{"formula": "Bi2Se3", "sg": "Pnma", "case": "(010) face, 8.2 Å film", "xc": "HSE06@PBE", "ionization potential [eV]": 5.9}
{"formula": "CoSbS", "sg": "P2_13", "case": "(001) face, 11.5 Å film", "xc": "DFT-PBEsol", "ionization potential [eV]": 4.7}